First-principles data

HSE run on K3Cd2SbO6 in C2/m, V(Cd) (remark: further charges may be stable) finished: transition level (1+/1-) above Ev = 1.00 eV, transition level (1+/1-) below Ec = 2.32 eV, double acceptor level (1-/2-) above Ev = 1.04 eV, double acceptor level (1-/2-) below Ec = 2.29 eV